Calculated properties

crystal  space group  case  method  remark  result
cubic Ta₃Pd  Pm3̄n  -  MACE-MPA-0 (machine-learned potential)  -  formation energy -0.2 eV/atom
trigonal MgAcReO₆  P312  -  r2SCAN  -  calculated band gap 2.2 eV
monoclinic Au₃Sn₂Ge₂  C2/m  (001)-oriented surface, d_slab = 18.7 Å  vdW-DF3-opt2  doubtful: it includes the strain energy of another functional's geometry  surface energy 1.0 J/m2
monoclinic CsPdBr₃  C2/m  (010)-oriented surface, d_slab = 10.7 Å  HSE06  -  calculated smallest direct gap 2.899 eV
RhCo  P2/m  (001) surface, 18.9 Å film  PET-OMat-S (machine-learned potential)  -  surface energy 1.9 J/m2
triclinic Zn₃CoTe₄O₁₂  P1̄  -  r2SCAN  -  shear modulus (Hill average) 47.99 GPa; Young's modulus (Hill average) 121.8 GPa; largest spin moment on one atom 2.622 μB; energy of mixing from CoTeO3 and ZnTeO3 in the Pnma structure 0.105 meV/atom; Poisson's ratio (Hill average) 0.269; longitudinal speed of sound in a polycrystal 4.824 km/s
Ca4YIn5  P4/mmm  (110) surface, 8.0 Å film  r2SCAN  doubtful: the cells may differ in a second way, such as a distortion that only some of them made, so their differences needn't come from the stated change  distance between the film's outermost nuclei 5.707 Å
monoclinic CaGa₄O₇  C2/c  Pd_{Ga} (site 1 of 2), x_Pd = 6.25%  r2SCAN  -  net spin moment of the cell 1 μB; largest spin moment on one atom 0.514 μB
MgSiO3 post-perovskite  Cmcm  C substituting for Si, 1 in 6  PBEsol  doubtful  substitution energy 7.1 eV
tetragonal Li₄OBr₂  I4/mmm  (100)-oriented surface, d_slab = 3.9 Å  r2SCAN+D3(BJ)-ATM  -  ionization energy 6.0 eV
orthorhombic BeHg₂Te₃  Cmc2₁  (100)-oriented surface, d_slab = 6.5 Å  HSE06  -  mean distance to the nearest neighbour 2.558 Å; distance between the film's outermost nuclei 4.300 Å; shortest distance between two atoms 2.450 Å
monoclinic KCNSe  P2₁/c  (010)-oriented surface, d_slab = 11.2 Å  r2SCAN  doubtful: the cell isn't fully relaxed  electron affinity 1.4 eV
hexagonal LaPdSi  P6₃/mmc  (112̄0)-oriented surface, d_slab = 4.2 Å  r2SCAN  -  mean distance to the nearest neighbour 2.588 Å; distance between the film's outermost nuclei 1.989 Å; shortest distance between two atoms 2.355 Å
tetragonal Zr₂PdGe₂  P4/mbm  (100)-oriented surface, d_slab = 9.9 Å  r2SCAN+D3(BJ)-ATM  -  work function 3.5 eV
tetragonal Ru₂CoCuAl₂  P4/mmm  -  PBEsol  -  density of states within about 0.2 eV of the Fermi level 1.075 states/eV per atom
cubic MgPtTe  F4̄3m  neutral V_{Mg}, 24-atom cell, chemical potentials of the pure elements  PBEsol  -  formation energy 1.4 eV
tetragonal BaBiS₂F  P4/nmm  -  HISS+SOC  -  mean electron effective mass 0.19 m_e
monoclinic HfZr₂S₂Te₃Se  Cm  -  HSE06+D3(BJ)  doubtful: it includes the strain energy of another functional's geometry  formation energy -1.4 eV/atom
orthorhombic NbW₃Mo₂  Imma  -  HSE06  -  density of states within about 0.4 eV of the Fermi level 0.346 states/eV per atom
orthorhombic Hf₄InBi  Cmmm  -  vdW-DF3-opt1  -  density of states within about 0.4 eV of the Fermi level 0.711 states/eV per atom
orthorhombic MgIn₂AlSn₂  Ibam  -  PET-MAD-S 1.6 (machine-learned potential)  -  volume 25 Å³/atom
LiSn2BiSe4  P2/m  Zn substituting for Bi, 1 in 4  r2SCAN  -  lattice constant a 7.175 Å; lattice constant b 4.142 Å; lattice constant c 7.234 Å; mean distance from the doped site to its 6 nearest neighbours 2.763 Å; change in volume per atom -2.052 %
tetragonal HfRh₄Zn₂Si  P4/mmm  Ge_{Si}, on 1 of 4 sublattice sites  PET-OMat-S (machine-learned potential)  -  substitution energy 0.6 eV
orthorhombic La₂GaTe  Cmcm  (001)-oriented surface, d_slab = 17.4 Å  r2SCAN+SOC  doubtful: it includes the strain energy of another functional's geometry  surface energy 0.9 J/m2